Simulation summary

| compound | space group | case | method | remark | initial-state Ga 2p core-level binding energy shift relative to the pristine crystal for an atom 2.4 Å from the defect center [eV] | initial-state contribution to the Ga 2p XPS binding-energy shift from the pristine crystal, averaged over 2 atoms 2.5 Å from the defect centre [eV] | initial-state contribution to the Ga 2p XPS binding-energy shift from the pristine crystal, averaged over 5 atoms 3.3 Å from the defect centre [eV] | initial-state contribution to the Ga 2p XPS binding-energy shift from the pristine crystal, averaged over 3 atoms 3.9 Å from the defect centre [eV] |
|---|---|---|---|---|---|---|---|---|
| wurtzite GaN | P63mc | Li on Ga's site next to a vacancy of N, charge -1 | DFT-r2SCAN | such values missed their lab check, which had only other elements | 0.21 | 0.21 | -0.62 | -0.60 |